DFT results

monoclinic Cu2HgPbSSe3 (Cm) by r²SCAN (remark: without LO-TO splitting) → maximum zone-center phonon frequency (no LO-TO splitting) 271 cm^-1